Crystal & Symmetry & System & Method & Remark & Result \\
\hline
AgNi$_2$Cr & P4/mmm & - & r2SCAN & - & formation energy 0.28 eV/atom \\
GaCo$_2$Hf & Fm$\bar{3}$m & - & PBEsol & - & formation energy -0.51 eV/atom \\
Sn$_2$NiSrGe & I4mm & - & HSE06 & - & density of states within about 0.2 eV of the Fermi energy 0.251 states/eV per atom \\
Ga$_2$NP & P3m1 & -1.2% biaxial strain in the (10-10) plane & PBEsol & doubtful: the average over energy may be far from the value at the Fermi level itself, and can even change the other way & density of states within about 0.2 eV of the Fermi energy 0.075 states/eV per atom \\
AgPd & Fd$\bar{3}$m & - & EAM (force field) & - & mean atomic volume 15.7 Å^3/atom \\
TaAu5 & C2/m & - & HSE06 & without LO-TO splitting & top zone-centre optical mode 156 cm⁻¹ \\
PdTi & P4/nmm & - & r2SCAN+SOC & - & density of states within about 0.2 eV of the Fermi energy 0.914 states/eV per atom \\
Al$_3$In$_2$As$_4$Sb & R3m & - & PBEsol & doubtful: the gap is so narrow that the bands may be inverted & electron effective mass m* 0.04 m_0 \\